First-principles data

pristine Cu(111) compared to a-SiO2 with a surface OH density of 4.1 per nm², initial uptake of HfCl4 after the inhibitor methanethiol (100 Pa; a layer with a one-molecule gap in each cell wherever it stays), precursor partial pressure 10 Pa by transition-state theory on optB88-vdW//r2SCAN+rVV10 (no better than guessing on published processes) (remark: r2SCAN+rVV10 missed its lab check on sticking probabilities; first steps on ideal surfaces, not a film's selectivity; one patch of a glass that a learned potential made; the slab has a lower form; this approach missed its lab check on selectivity) -> log10 of the uptake rate on Cu(111) over that on SiO2 (150 °C) 0.0